First-principles data

r2SCAN on HSE06 geometries gives the complex formed by a magnesium atom occupying an aluminum lattice site and a sulfur atom occupying a nitrogen lattice site in wurtzite aluminum nitride (space group P63mc, No. 186) (charge +1, spin 1/2, about Cs symmetry, nucleus: Al with 4 N at 1.87 to 1.90 Å, 1.9 Å from the atom with the most spin, mean of 2 alike) a Voronoi spin population of the atom of -0.005 electrons. hybrid DFT (HSE06) gives a chromium atom occupying a silicon lattice site in disilicon dinitride oxide (space group Cmc21, No. 36) (charge +1, spin 1/2, about C1 symmetry, nucleus: Si with 1 O at 1.61 Å and 3 N at 1.71 to 1.76 Å, 2.97 Å from the atom with the most spin) a Voronoi spin population of the atom of 0.004 electrons, a s-projected spin magnetization within the atom's PAW sphere of 0.002 electrons and a p-orbital spin population in the atom's PAW sphere of 0.003 electrons.